First-principles data

hexagonal TlTaSe₃ (P6₃mc) | HSE06 | computed band gap: 0.0 eV
NaBa2IO6 (Fm-3m) | HSE06 | computed band gap: 4.4 eV
Sn (R-3m), no spin | r2SCAN | computed band gap: 0.0 eV [lab value: Sn (α): band gap = 0.0 eV (0 K, direct)]
monoclinic BeAlBO₄ (Pc) | HSE06 | computed band gap: 7.9 eV
tetragonal ordered MgSe₀.₅S₀.₅ (I4̄2d) | HSE06 | computed band gap: 3.9 eV
hexagonal ScNbN₂ (P6₃/mmc), start: HSE06 | GW (G₀W₀@HSE06) | computed band gap: 0.6 eV
hexagonal ordered GeTe₀.₅Se₀.₅ (P6₃mc) | r²SCAN+D4 | computed band gap: 0.2 eV
rhombohedral CaCu₃As₂ (R3̄m) | HSE06+D3 | computed band gap: 0.0 eV
CsNa2Zn3Sb3 (P-6m2) | HSEsol | computed band gap: 0.9 eV
tetragonal KNaSe (P4/nmm) | r²SCAN+rVV10 | computed band gap: 2.7 eV
monoclinic CaCuScS₃ (P2₁/m) | HSEsol | computed band gap: 2.3 eV
ZrIrH (Cmcm) | r2SCAN | computed band gap: 0.0 eV